First-principles data

| Formula | Symmetry | System | Functional | Remark | Surface formation energy [J/m^2] |
|---|---|---|---|---|---|
| TaAsP | C2/m | (010) surface, 10.0 Å film | MACE-MPA-0 (machine-learned potential) | - | 1.6 |
| Ru₅Ni (100) | Pmn2₁ | thickness t = 6.8 Å | PBE | - | 3.0 |
| Mg4ZnO5 | C2/m | (100) surface, 4.3 Å film | SCAN | doubtful: it includes the strain energy of another functional's geometry | 3.3 |
| Hf4CN3 | R-3m | (11-20) surface, 6.4 Å film | revPBE | doubtful: it includes the strain energy of another functional's geometry | 2.9 |
| AlBN₂ (112̄0) | P3m1 | thickness t = 8.6 Å | PBEsol | - | 1.1 |
| TiS (112̄0) | P6̄m2 | thickness t = 8.1 Å | r2SCAN | doubtful: it includes the strain energy of another functional's geometry | 1.8 |
| AgP₂ (001) | P2₁/c | thickness t = 10.7 Å | PBEsol | - | 1.1 |
| FePtSi₂ (001) | P2₁ | thickness t = 4.7 Å | PET-OMat-S (machine-learned potential) | - | 0.9 |
| Ru₃Pt (100) | Imm2 | thickness t = 4.1 Å | r2SCAN | - | 2.8 |
| IrNiSi₂ (100) | Pmn2₁ | thickness t = 3.5 Å | PBE | - | 1.8 |
| zincblende HgSe (110) | - | thickness t = 6.6 Å | SevenNet-l3i5 (machine-learned potential) | - | 0.1 |
| Zr₂Si (100) | I4/mcm | thickness t = 9.8 Å | LDA | doubtful: it includes the strain energy of another functional's geometry | 2.7 |
| TaNb₂C₃ (001) | I4/mmm | thickness t = 6.7 Å | PBE | - | 1.5 |
| BaHgO₂ (112̄0) | R3̄m | thickness t = 6.3 Å | PBE | - | 0.4 |
| CuGaPCl | R3m | (11-20) surface, 5.8 Å film | RPBE | doubtful: it includes the strain energy of another functional's geometry | 0.3 |
| VWC (100) | Pmn2₁ | thickness t = 7.4 Å | PBE | - | 3.5 |